First-principles data

r2SCAN+rVV10 with HSE06 band edges gives P42/nmc HfO2(100) on F-43m BN(110) a valence offset (film less substrate) of -1.58 eV and a conduction offset (film less substrate) of -1.07 eV.

r2SCAN+rVV10 predicts that a hexagonal La(0001)/orthorhombic TiSi(001) stack has a work of separation of 2.85 J/m², a shortest distance across of 3.01 Å and a contact potential of -0.581 eV.

r2SCAN predicts that monoclinic ScOF has an electronic permittivity by r2SCAN of 3.51.

r2SCAN+rVV10 predicts that I4/mmm MoSi2(001) on Fm-3m SrSe(100) (remark: this method failed a lab check: work of separation) has a work of separation of 0.774 J/m².

r2SCAN+rVV10 gives a hexagonal TaS$_2$(0001)/cubic ScF$_3$(110) stack, lattice match 3 a shortest distance across of 2.88 Å and an interface dipole of -1.40 eV.

r2SCAN+rVV10 gives a tetragonal GeO$_2$(110)/orthorhombic BaPbO$_3$(001) stack, lattice match 3 a work of separation of 2.16 J/m², a shortest distance across of 1.83 Å and an interface dipole of 1.76 eV.

r2SCAN+rVV10 predicts that a hexagonal CrSb(0001)/rhombohedral InSe(0001) stack (remark: this method failed a lab check: work of separation) has a work of separation of 1.66 J/m².

r2SCAN+rVV10 predicts that a cubic MgAg(110)/cubic ZnS(110) stack (remark: this method failed a lab check: work of separation) has a work of separation of 0.881 J/m².

r2SCAN+rVV10 gives F-43m AlSb(110) on Pna21 LiB3O5(100) a work of separation of 0.795 J/m², a shortest distance across of 1.81 Å and an interface dipole of 1.05 eV.

r2SCAN+rVV10 with HSE06 band edges gives cubic SrO(100) covered by cubic ZrO$_2$(110), lattice match 2 a valence offset (film less substrate) of -0.515 eV and a conduction offset (film less substrate) of -0.294 eV.

r2SCAN+rVV10 with HSE06 band edges predicts that Pt(111) on a zircon-type ZrSiO$_4$(100) substrate has an electron barrier of 2.79 eV.

r2SCAN+rVV10 predicts that a fcc Au(110)/cubic AgSbF$_6$(110) stack (remark: this method failed a lab check: work of separation) has a work of separation of 0.681 J/m².

r2SCAN+rVV10 gives a fcc Al(100)/L10 MnPt(001) stack, lattice match 4 a work of separation of 4.29 J/m², a shortest distance across of 2.38 Å and a contact potential of -0.781 eV.

r2SCAN+rVV10 with HSE06 band edges gives Fm-3m LiBr(100) on I4mm BaSrTi2O6(110) [perovskite (100)] a valence offset (film less substrate) of 0.742 eV and a conduction offset (film less substrate) of 3.57 eV.

r2SCAN+rVV10 predicts that a cubic InAs(110)/rhombohedral MgTiO$_3$(10$\bar{1}$4) stack has a work of separation of 0.568 J/m², a shortest distance across of 2.18 Å and an interface dipole of 0.237 eV.

r2SCAN+rVV10 gives Fm-3m SrF2(111) on R-3c Al2O3(0001) a work of separation of 1.08 J/m², a shortest distance across of 1.77 Å and an interface dipole of -0.307 eV.

r2SCAN predicts that CdSe(000$\bar{1}$) covered by Sm has an interface energy of -2.67 J/m².

r2SCAN+rVV10 gives a fcc Al(100)/tetragonal Sr$_2$Nb$_5$O$_9$(001) stack a work of separation of 1.17 J/m², a shortest distance across of 1.98 Å and a contact potential of 1.40 eV.

HSE06 with spin–orbit coupling gives an AlAs/GaAs$_{1-x}$P$_x$ (x = 0.1875) heterostructure, coherently strained to (001)-oriented GaAs an electron barrier from the first layer into the second of 0.0130 eV, a hole barrier from the first layer into the second of -0.525 eV, a calculated first layer's gap of 1.97 eV and a calculated second layer's gap of 1.46 eV.

r2SCAN+rVV10 predicts that P63/mmc Hf(0001) on P-3m1 CaMg2Bi2(0001) has a shortest distance across of 2.89 Å and an interface dipole of 1.49 eV.

r2SCAN+rVV10 gives an orthorhombic Sr$_2$Nb$_2$O$_7$(010)/cubic BaSnO$_3$(110) stack a work of separation of 1.16 J/m², a shortest distance across of 2.38 Å and an interface dipole of -0.0818 eV.

r2SCAN predicts that amorphous SiO$_2$/HfO$_2$ with a mixed-oxide dipole layer (75% Sr, 25% Ge) (remark: a learned potential made the glass) has a threshold shift of -0.923 V, an added thickness of 2.52 Å and an energy per cation from its crystalline oxide of -0.871 eV.

r2SCAN+rVV10 predicts that an orthorhombic RuSb$_2$(110)/zinc-blende AlSb(110) stack has a work of separation of 0.792 J/m², a shortest distance across of 2.72 Å and an interface dipole of -0.256 eV.

a dielectric-dependent hybrid with spin–orbit coupling predicts that a PbZrO$_3$/PbSnO$_3$ heterostructure, coherently strained to (001)-oriented SrZrO$_3$ (remark: this method failed a lab check: barrier for electrons) has an electron barrier from the first layer into the second of -0.922 eV.